First-principles data

Crystal; Method; Singlet–triplet gap (E_S − E_T) [eV]
negatively charged NV defect in cubic SiC with germanium in the cap position and tin in the side and back positions at a strain of (0%, +2%, +2%); r²SCAN energies of spin-polarised determinants; 0.13
NV⁻ + Ge(cap) in a diamond host with a ¹³C isotopic fraction of 3.55%; r²SCAN broken-symmetry total energies; 0.15